First-principles data

1. PbMg<sub>7</sub>S<sub>6</sub>Se<sub>2</sub> in P3m1: r2SCANh calculated smallest direct gap 2.648 eV
2. Fe<sub>3</sub>Mn<sub>2</sub>Pt<sub>4</sub>Ni<sub>3</sub> in P2/m: PBEsol+DMFT (remark: not the ground state) largest lasting moment of a d shell in the paramagnet 3.457 μB, largest instantaneous moment of a d shell 3.646 μB
3. Cd<sub>4</sub>SnSe<sub>5</sub> in I4/mmm, uniaxial strain ε = +1.5% along [110]: r²SCAN lattice constant a 4.096 Å, lattice constant c 28.59 Å, density 6.670 g/cm³, mean distance to the nearest neighbour 2.821 Å, shortest distance from Cd to its first shell of neighbours 2.804 Å, longest distance from Cd to its first shell of neighbours 2.930 Å
4. PtCu<sub>3</sub>Al<sub>4</sub> in Im-3m: HISS calculated band gap 0.00 eV
5. Cu<sub>5</sub>SnSi in P4/mmm: LDA density of states within about 0.2 eV of the Fermi level 0.291 states/eV per atom
6. RuCo<sub>4</sub>NiAl<sub>2</sub> in R-3m: r²SCAN formation energy -0.25 eV/atom
7. Pt<sub>2</sub>Ni<sub>3</sub> in I4/mmm: r²SCAN density of states within about 0.2 eV of the Fermi level 1.083 states/eV per atom, spin polarisation near the Fermi level -67.61 %, shear modulus (Hill average) 94.41 GPa, Young's modulus (Hill average) 249.0 GPa, elastic constant C11 366.2 GPa, elastic constant C12 156.4 GPa
8. C6HF5O in Cc, -1% uniaxial strain along [100]: r2SCAN+D3(BJ) longest distance from O to its first shell of neighbours 0.975 Å, mean transverse strain 0.356 %
9. AgCu<sub>2</sub>AsTe<sub>3</sub>S in Cm: MACE-MPA-0 (machine-learned potential) bulk modulus 43 GPa
10. Ca4N2HBr in R-3m: TASK mean electron effective mass 0.82 m_e
11. Ta<sub>2</sub>TiO<sub>6</sub> in C2/m, C2/m chemical order, 67% hetero-pairs: GGA-PBEsol (remark: doubtful) volume 11.3 Å³/atom
12. In<sub>2</sub>Ga<sub>2</sub>PAs<sub>3</sub> in F-43m: GGA-PBEsol energy relative to the Cmm2 order 12.23 meV/atom
13. C2N2S2Se in Pnma: LDA calculated smallest direct gap 2.140 eV
14. InBiSe<sub>2</sub> in R3m, uniaxial strain ε = +1% along [1-100]: rVV10 volume 30.7 Å³/atom
15. iron palladium in Pmma: PBEsol+DMFT largest lasting moment of a d shell in the paramagnet 2.695 μB, largest instantaneous moment of a d shell 2.863 μB
16. Mg<sub>4</sub>AuCu<sub>2</sub>Al in C2/m: HSE (remark: doubtful) lowest optical phonon at the zone centre (negative if imaginary) 51.19 cm⁻¹